First-principles data

* h-BN [P6_3/mmc, no. 194], H in an interstitial position (H(i)), at the measured lattice, charge -1, atom: B with 1 H at 1.21 Å and 3 N at 1.54 Å, 1.2 Å from the defect: r2SCAN meta-GGA QTAIM atomic charge of B in the ground state 2.14 e, shift in the QTAIM atomic charge of B from its value in the defect-free crystal -0.08 e